With GGA-PBEsol, we obtain for silicon-site tin (Sn_Si) (site 3 of 3) in Ca4Au5Si3 (No. 8) (site fraction 1/9) a ΔE_sub of -0.01 eV.
Calculations on copper-site iridium (Ir_Cu) (site 2 of 2) in Cu3AsSe4 (No. 121) (site fraction 1/12) with r²SCAN yield a ΔE_sub of 1.22 eV.
With MS-PBEl, we obtain for titanium-site arsenic (As_Ti) in C15 TiCo2 (site fraction 1/8) a ΔE_sub of -0.57 eV.
Calculations on S substituting for O in Ba2TiMoO6 (I4/mmm) (1 in 18) with GGA-PBEsol yield a ΔE_sub of 4.13 eV.
Calculations on P substituting for N (site 4 of 8) in YSc6GaN8 (Pmm2) (1 in 16) with r²SCAN+rVV10+SOC (remark: doubtful: it includes the strain energy of another functional's geometry) yield a ΔE_sub of 3.73 eV.
With SevenNet-0 (machine-learned potential), we obtain for germanium-site rhenium (Re_Ge) in LiNbO3-type zinc metagermanate (site fraction 1/8) a ΔE_sub of 1.40 eV.
With AM05, we obtain for aluminum-site cadmium (Cd_Al) (13-fold site) in Co3CuAl4 (No. 123) (site fraction 1/16) (remark: doubtful: it includes the strain energy of another functional's geometry) a ΔE_sub of 1.61 eV.
Calculations on indium-site cadmium (Cd_In) in InGaS3 (No. 169) (site fraction 1/6) with GGA-PBEsol yield a ΔE_sub of 1.37 eV.
Calculations on silicon-site selenium (Se_Si) in zinc silicate-II (site fraction 1/6) with HSE (remark: doubtful: it includes the strain energy of another functional's geometry) yield a ΔE_sub of 9.51 eV.
With GGA-PBEsol, we obtain for silicon-site germanium (Ge_Si) (next to 6 Fe, 1 Ir and 6 Si) in Fe3IrSi4 (No. 146) (site fraction 1/16) a ΔE_sub of 0.93 eV.
With HSE, we obtain for selenium-site iodine (I_Se) in W3Se2Te4 (No. 187) (site fraction 1/8) (remark: doubtful: it includes the strain energy of another functional's geometry) a ΔE_sub of 2.04 eV.
With GGA-PBEsol, we obtain for nickel-site palladium (Pd_Ni) (next to 4 Co and 4 Ni) in Y2Co5Ni5 (No. 47) (site fraction 1/10) a ΔE_sub of -0.20 eV.
Calculations on silver-site lead (Pb_Ag) (next to 5 Ag and 7 Al) in Ag4Al5 (No. 12) (site fraction 1/12) with revTPSS (remark: doubtful: it includes the strain energy of another functional's geometry) yield a ΔE_sub of 1.16 eV.
With r²SCAN, we obtain for titanium-site iron (Fe_Ti) in Ti2Ag (No. 139) (site fraction 1/18) a ΔE_sub of 0.83 eV.
With OFR2, we obtain for germanium-site nickel (Ni_Ge) (site 1 of 2) in Pd2Ge (No. 157) (site fraction 1/9) (remark: doubtful: it includes the strain energy of another functional's geometry) a ΔE_sub of 2.49 eV.
Calculations on tin-site aluminum (Al_Sn) in SnZrNb2S8 (No. 156) (site fraction 1/4) with LDA (remark: doubtful: it includes the strain energy of another functional's geometry) yield a ΔE_sub of -1.63 eV.
Calculations on arsenic-site bismuth (Bi_As) in arsenic telluride (No. 2) (site fraction 1/18) with LDA yield a ΔE_sub of -0.21 eV.
Calculations on selenium-site sulfur (S_Se) (site 3 of 7) in TiMo3Se7Te (No. 1) (site fraction 1/14) with r²SCAN+rVV10+SOC (remark: doubtful: it includes the strain energy of another functional's geometry) yield a ΔE_sub of -0.39 eV.
Calculations on tellurium-site phosphorus (P_Te) in Pd2BiTe3 (No. 164) (site fraction 1/18) with r²SCAN+SOC (remark: doubtful: it includes the strain energy of another functional's geometry) yield a ΔE_sub of 0.75 eV.
With HSE, we obtain for Si substituting for P in NaInP (C2/m) (1 in 12) (remark: doubtful) a ΔE_sub of 1.80 eV.
With LDA, we obtain for mercury-site germanium (Ge_Hg) in montroydite (mercuric oxide) (No. 62) (site fraction 1/16) (remark: doubtful: it includes the strain energy of another functional's geometry) a ΔE_sub of -2.22 eV.
Calculations on germanium-site arsenic (As_Ge) in Zr4NiGe (No. 97) (site fraction 1/4) with HSE (remark: doubtful: it includes the strain energy of another functional's geometry) yield a ΔE_sub of -1.05 eV.
Calculations on Au substituting for Pd (next to 2 Cr, 8 Pd and 2 Zn) in CrPd6Zn (Pmmm) (1 in 24) with MACE-MPA-0 (machine-learned potential) yield a ΔE_sub of -0.04 eV.
Calculations on arsenic-site tellurium (Te_As) (site 7 of 7) in In5Ga2As7 (No. 1) (site fraction 1/14) with GGA-PBEsol (remark: doubtful) yield a ΔE_sub of 0.34 eV.
With r²SCAN+SOC, we obtain for Pb substituting for Ta in Ta2WMo2Si3 (C2/c) (1 in 8) (remark: doubtful: it includes the strain energy of another functional's geometry) a ΔE_sub of 5.08 eV.
With HSE, we obtain for tellurium-site selenium (Se_Te) (site 1 of 2) in InSbTe2 (No. 160) (site fraction 1/14) (remark: doubtful: it includes the strain energy of another functional's geometry) a ΔE_sub of -0.24 eV.
Calculations on strontium-site lanthanum (La_Sr) (14-fold site) in Sr5Bi3 (No. 193) (site fraction 1/20) with GGA-PBEsol yield a ΔE_sub of 0.35 eV.
Calculations on La substituting for Sr in Ba5Sr4Ca4 (P-1) (1 in 8) with GGA-PBEsol yield a ΔE_sub of 0.55 eV.
With GGA-PBEsol, we obtain for tellurium-site arsenic (As_Te) in SrAg2Te2 (No. 139) (site fraction 1/18) a ΔE_sub of 0.92 eV.
Calculations on palladium-site nickel (Ni_Pd) in B2 PdAl (site fraction 1/16) with LDA (remark: doubtful: it includes the strain energy of another functional's geometry) yield a ΔE_sub of 0.56 eV.
Calculations on tellurium-site sulfur (S_Te) in AgAl3As2Te2 (No. 115) (site fraction 1/8) with PET-MAD-S 1.6 (machine-learned potential) yield a ΔE_sub of -0.88 eV.
With HSE, we obtain for gold-site scandium (Sc_Au) in δ-AuSn (No. 194) (site fraction 1/16) (remark: doubtful: it includes the strain energy of another functional's geometry) a ΔE_sub of -0.36 eV.